optB88-vdW predicts that Sn8AgAu [C222] has an average DOS within approximately ±0.2 eV of the Fermi level of 0.489 states/eV per atom. In experiments on unstrained PtFe (CuAuI type, P4/mmm), the ordered moment is 2.8 μB (for Fe, 300 K, ordered, moment parallel to c, neutron diffraction). BLYP gives PtFe [P4/mmm] (on the lattice of NiFe) an average DOS within approximately ±0.2 eV of the Fermi level of 1.056 states/eV per atom, a ⟨vF⟩ of 3.762 10⁵ m/s, a spin polarisation in the vicinity of the Fermi level of 7.48 % and a max. atomic spin moment ms of 2.253 μ_B.